FeB-type HfSi(1 0 0) (Pnma), t_film = 13.6 Å
functional: PBEsol
calculated band gap Eg: 0.0 eV